* Zr3Cu2Ga4 in No. 12: r2SCAN meta-GGA shear modulus 74.0 GPa, Young's modulus 186 GPa, Poisson ratio 0.26, density 7.46 g/cm³, hydrostatic bulk modulus 125 GPa, universal anisotropy index 0.98
* Au4Si in Im-3m: r2SCAN meta-GGA absorption of a small sphere in water (400 to 700 nm) 19 μm²/μm³, absorption of a small sphere in water (700 to 1350 nm) 3.4 μm²/μm³
* La2Pt4Al3Ge in No. 115: r2SCAN meta-GGA reflectance (450 nm) 50 %, reflectance (550 nm) 50 %, reflectance (633 nm) 57 %, reflectance (650 nm) 59 %
* Sc2BiO in No. 129: r2SCAN meta-GGA field gradient Vzz (Bi) 3.93 ×10²¹ V/m², field gradient's asymmetry (Bi) 0.00, quadrupole coupling size (Bi) 40.1 MHz, highest NQR line (Bi) 6.68 MHz, field gradient Vzz (O) -1.85 ×10²¹ V/m², field gradient's asymmetry (O) 0.00
* Pd3ZnB in Cmmm: r2SCAN meta-GGA field gradient Vzz (B) 0.40 ×10²¹ V/m², field gradient's asymmetry (B) 0.33, quadrupole coupling size (B) 0.395 MHz, highest NQR line (B) 0.201 MHz
* CuPdS2 in No. 53: r2SCAN meta-GGA calculated band gap 0.00 eV
* Ti6MnCu in No. 139: r2SCAN meta-GGA resistivity times mean free path along worst axis 28.7 ×10⁻¹⁶ Ω m²
* C11H6N2O in No. 14: r2SCAN+rVV10 electron effective mass 4.00 m_e
* Pd3AgHg2 in No. 65: r2SCAN meta-GGA mean interband ε2 from 800 to 2500 nm 20
* ScMgIrSn in No. 216: r2SCAN meta-GGA electrons per atom (filled shells, Sn 5p) 3.5, band centre from the valence band top (filled shells, Sn 5p) -3.67 eV
* Zr2AgAu in No. 99: r2SCAN meta-GGA resistivity times mean free path along worst axis 17.9 ×10⁻¹⁶ Ω m²
* Ba6La2Fe4O15 in Cc: r2SCAN+U electron mass (at 11° from the normal to the ab plane) 10 m_e, electron mass (at 11° from a) 15 m_e